First-principles data

According to r2SCAN, La2Ni4AuSi3 (No. 115) has a distance between the nearest nickel and silicon atoms of 2.33 angstrom, a distance between the nearest nickel and gold atoms of 2.51 angstrom and a distance between the nearest lanthanum and nickel atoms of 3.12 angstrom. At the r2SCAN level, RuIr2Ga4 (No. 139) shows a calculated band-gap energy of 0.00 eV. At the r2SCAN shifted to the HSE06 gap level, Cs2NbOF5 (No. 107) shows a direct absorption edge (α = 1 μm⁻¹) of 6.49 eV, a calculated blueshift of the absorption onset from the bandgap of 0.09 eV, a direct absorption edge (α = 10 μm⁻¹) of 7.48 eV, a direct absorption coefficient at 589 nm of 0.00 per μm and a photovoltaic efficiency limit of a 0.5 μm film from direct optical transitions of 0.0 %. At the r2SCAN level, La4RhInGe4 (No. 12) shows a ⟨q_Bader⟩(La) of 1.37 e, a ⟨q_Bader⟩(Rh) of -0.87 e, a ⟨q_Bader⟩(In) of -0.43 e and a ⟨q_Bader⟩(Ge) of -1.05 e.